{"formula": "CaCoRuGe2", "sg": "I-4m2", "case": "+0.8% uniaxial strain along [001]", "xc": "r2SCAN", "density of states within about 0.2 eV of the Fermi energy [states/eV per atom]": 0.557, "strain energy [meV per atom]": 0.327, "stress along the uniaxial loading direction (positive for tension) [GPa]": 0.891}